Computed values

| Compound | System | Theory | Remark | Bulk-referenced ionization potential on the side with the higher vacuum level [eV] | Ionisation energy I from bulk E$_{v}$ at the face with lower E$_{vac}$ [eV] |
|---|---|---|---|---|---|
| unsupported 5-cation-layer Hf$_{0.5}$Zr$_{0.5}$O$_{2}$ (111) slab cleaved from the centrosymmetric orthorhombic Pbcn phase | indexed on a 4.9 × 5.7 × 5.2 Å cell, Hf and Zr in alternate planes, with 2 × (O replaced by NH) on each face per 48 Å² cell | r²SCAN+rVV10 | the same calculation in HSE06 missed its lab check; it may have no barrier to the lower form; sensitive to the arrangement of H; only metastable; the k-mesh can miss a band edge | 7.13 | 7.00 |